DFT results

Calculations on conduction electrons in LuSF (R3̄m) with r²SCAN + spin-orbit coupling yield a S (900 K, doping 1e+18 cm⁻³) of -681 uV/K, a S (900 K, doping 1e+19 cm⁻³) of -483 uV/K, a S (900 K, doping 1e+20 cm⁻³) of -288 uV/K and a S (900 K, doping 1e+21 cm⁻³) of -119 uV/K.
With r²SCAN, we obtain for TaMnCoGa (F4̄3m) a root-mean-square displacement of Ta along one axis at 298 K of 0.050 angstrom, a root-mean-square displacement of Mn along one axis at 298 K of 0.054 angstrom, a root-mean-square displacement of Co along one axis at 298 K of 0.057 angstrom and a root-mean-square displacement of Ga along one axis at 298 K of 0.060 angstrom.